Computed values

Mg2GeO2S2 (Cm)
functional: DFT (LDA)
mean electron effective mass: 0.26 m_e

Sn3N4 (P31c)
functional: LAK
mean electron effective mass: 0.13 m_e